Calculated properties

According to r2SCAN meta-GGA, LaSeS [P21/c] has a modulus of rigidity of 40 GPa and an elastic modulus of 101 GPa.
According to r2SCAN meta-GGA, a lithium interstitial (Li_i) in SrNbO3 [Pnma] has a Li binding energy (one added atom) of -1.91 eV, an insertion voltage for a single Li atom of -1.91 V, a change in cell volume induced by one extra lithium atom of 8.6 Å^3 and a change in total cell magnetisation on addition of one lithium atom of 0.00 Bohr magnetons.
According to r2SCANh, TlAg17In9Al9O36 [P3m1] has a calculated E_g of 1.69 eV.
According to r2SCAN meta-GGA, Mg2Ag6Ga3 [P-1] has a mass density of 7.75 g/cm³, an energy above the convex hull of competing phases of 32 meV atom⁻¹, a cohesive energy of 2.71 eV/atom and a Fermi-level density of states of 0.24 per eV per atom.